Calculated properties

thermal ALD of MoSi2 on Mo/Si-terminated tetragonal MoSi2(110) from MoCl4, then Si2Cl6, then H2 (doses: 10 Pa for 2 s then 100 Pa for 10 s then 100 Pa for 10 s, with 5 s purges) was studied in a mean-field microkinetic model on optB88-vdW//rev-vdW-DF2 (worse than guessing on published processes) (remark: this model missed its lab check; some by-products' volatility is assumed; self-limited growth), where its net Mo growth per cycle (200 °C) equals 5.1 atoms/nm² and its net Si growth per cycle (200 °C) equals 10 atoms/nm².

thermal ALD of molybdenum films on Mo(110) from Mo(C$_{6}$H$_{6}$)(CO)$_{3}$, with H$_{2}$ as the second reactant (doses: 10 Pa for 2 s then 100 Pa for 10 s, with 5 s purges) was studied in a mean-field microkinetic model on r²SCAN+rVV10//rev-vdW-DF2 (worse than guessing on published processes) (remark: this model missed its lab check; the model has no sink for the precursor's carbon, so any that stays limits growth; no growth of Mo, with solid MoC favoured; that may be false, as this functional puts deposition too far uphill; the precursor alone deposits more if its residues can form a compound; not yet steady), where its net Mo growth per cycle (400 °C) equals 0.063 atoms/nm².

thermally activated (plasma-free) ALD of Mo$_{5}$Si$_{3}$ on Mo$_{5}$Si$_{3}$(110) with Si termination, half-cycles in the order MoF$_{5}$, SiH$_{4}$ (doses: 10 Pa for 2 s then 100 Pa for 10 s, with 5 s purges) was studied in a mean-field microkinetic model on r²SCAN+rVV10//rev-vdW-DF2 (worse than guessing on published processes) (remark: this model missed its lab check; growth from the precursor alone may be false; some by-products' volatility is assumed; saturation is unsure, as dense layers rebuild the surface; no growth of Mo5Si3; that may be false, as this functional puts deposition too far uphill; the outcome rests on a by-product's vapour pressure, which is very unsure), where its net Mo growth per cycle (200 °C) equals 0.080 atoms/nm² and its net Si growth per cycle (200 °C) equals 0.16 atoms/nm².